{"compound": "orthorhombic Si2CN4 (silicon carbodiimide nitride)", "space_group": "Aea2, #41", "system": "chromium substituting for carbon (Cr_C)", "method": "DD-RSH-CAM", "r_min(Cr–N), charge state q = -1 [angstrom]": 1.71, "displacement of Cr from the lattice site in charge state -1 [angstrom]": 1.00, "r_min(Cr–N), charge state q = -2 [angstrom]": 1.74, "displacement of Cr from the lattice site in charge state -2 [angstrom]": 1.18, "r_min(Cr–N), charge state q = -4 [angstrom]": 1.74, "displacement of Cr from the lattice site in charge state -4 [angstrom]": 1.23}